Simulation summary

Calculations on Pt$_{3}$SnBi$_{2}$ [Cmcm] with r2SCAN yield a K$_{0}$ of 123 GPa.

With r2SCAN+U, we obtain for Ca$_{2}$CoIrO$_{6}$ [P2$_{1}$/c] a K$_{0}$ of 151 GPa.

Calculations on TiPd$_{4}$Zn$_{2}$Ga [P4/mmm] with r2SCAN yield a K$_{0}$ of 165 GPa.

With r2SCAN+rVV10, we obtain for BaBiAs$_{2}$ [C2/m] a K$_{0}$ of 36 GPa.